First-principles data

Within r2SCAN+U, rhombohedral Sr3ZnNiO6 (R-3c, #167) is found to have an electrons per atom (filled shells, Zn 3d) of 9.9, a band centre from the valence band top (filled shells, Zn 3d) of -4.57 eV, an electrons per atom (filled shells, Ni 3d) of 8.0, a band centre from the valence band top (filled shells, Ni 3d) of -3.66 eV, an electrons per atom (filled shells, O 2p) of 5.2 and a band centre from the valence band top (filled shells, O 2p) of -1.94 eV.

tetragonal Be4MnSe5 (I-4, #82) was studied in DFT-HSE06, where its calculated band gap equals 3.28 eV.

Within DFT-r2SCAN, tetragonal ScTiAs (P4/nmm, #129) is found to have a states at the Fermi level per eV per atom of its element (Sc 3d) of 1.08, a states at the Fermi level per eV per atom of its element (Ti 3d) of 1.01, a states at the Fermi level per eV per atom of its element (As 4s) of 0.005 and a states at the Fermi level per eV per atom of its element (As 4p) of 0.039.

orthorhombic TlAgMgSe2 (Cmme, #67) was studied in r2SCAN+rVV10, where its formation energy equals -0.68 eV per atom.

Within DFT-r2SCAN, orthorhombic Sr3Pd5Al6 (Pmmn, #59) is found to have a volume of 20.8 Å³ per atom.

HgPdIr2O6 (Cmmm) was studied in DFT-r2SCAN, where its mean Bader charge (Hg) equals 0.96 e, its mean Bader charge (Pd) equals 0.96 e, its mean Bader charge (Ir) equals 1.83 e and its mean Bader charge (O) equals -0.93 e.

tetragonal Ni2GaAl (P4/mmm, #123) was studied in DFT-r2SCAN, where its mean Bader basin volume (Ni) equals 14.8 Å³, its mean Bader basin volume (Ga) equals 12.0 Å³ and its mean Bader basin volume (Al) equals 5.8 Å³.

triclinic KSnO2 (P-1, #2) was studied in DFT-r2SCAN, where its volume equals 17.6 Å³ per atom.